{"compound": "CNH adsorbed on Ru(10-11)", "method": "RPBE//rev-vdW-DF2", "remark": "the same calculation in rev-vdW-DF2 missed its lab check", "formation energy w.r.t. CH4(g) + NH3(g) + H2(g) [eV]": 1.54}